Computed values

| Compound | Symmetry | Functional | Shear modulus [GPa] | Young's modulus [GPa] | Poisson ratio | Density [g/cm³] | Hydrostatic bulk modulus [GPa] | Universal anisotropy index |
|---|---|---|---|---|---|---|---|---|
| monoclinic Mn2Al9 | P21/c, monoclinic | r2SCAN | 45.7 | 114 | 0.25 | 3.46 | 74.4 | 0.53 |
| orthorhombic Y2AuTe | Cmcm, orthorhombic | r2SCAN+rVV10 | 34.1 | 88.9 | 0.30 | 7.90 | 75.0 | 1.3 |
| Ca2LaMg3 | P4/mmm | r2SCAN | 16.3 | 41.1 | 0.26 | 2.56 | 28.6 | 2.5 |
| orthorhombic Ca3Mg2Ga | Cmmm, orthorhombic | r2SCAN | 17.8 | 44.7 | 0.26 | 2.32 | 30.5 | 2.6 |
| tetragonal LaPdAl2Ge | I4mm, tetragonal | r2SCAN | 53.6 | 135 | 0.26 | 6.18 | 95.0 | 0.12 |
| monoclinic Y2PtAu | P21/m, monoclinic | r2SCAN | 29.5 | 80.6 | 0.37 | 10.3 | 99.0 | 0.59 |
| Ti2ZnC | R-3m | r2SCAN | 46.4 | 125 | 0.34 | 5.31 | 130 | 19 |
| AuCu3-type YTl3 | Pm-3m, cubic | r2SCAN | 17.1 | 46.5 | 0.36 | 11 | 54.5 | 0.28 |
| monoclinic Ba3Ag4Zn2 | C2/m, monoclinic | r2SCAN | 11.8 | 31.8 | 0.35 | 6.14 | 33.5 | 0.22 |
| cubic LaZrAl4 | F-43m, cubic | r2SCAN | 59.4 | 146 | 0.23 | 4.66 | 89.7 | 0.08 |
| hexagonal NiNb3Se6 | P6322, hexagonal | r2SCAN | 53.5 | 130 | 0.21 | 6.76 | 73.1 | 0.19 |
| tetragonal ordered W0.5Mo0.5Al | P4mm, tetragonal | r2SCAN | 120 | 298 | 0.24 | 9.07 | 189 | 0.26 |
| YInSe3 | R3m | r2SCAN+rVV10 | 16.6 | 43.3 | 0.30 | 5.08 | 35.4 | 0.77 |
| rhombohedral MgCr3(SO4)6 | R3, rhombohedral | r2SCAN+U | 42.3 | 101 | 0.20 | 2.96 | 55.4 | 0.41 |
| triclinic C14H11LiO4 | P-1, triclinic | r2SCAN+rVV10 | 4.5 | 12.0 | 0.34 | 1.45 | 11.3 | 10 |
| Hf2Zr3Zn | P4/mmm | r2SCAN | 41.7 | 110 | 0.32 | 8.95 | 99.5 | 1.6 |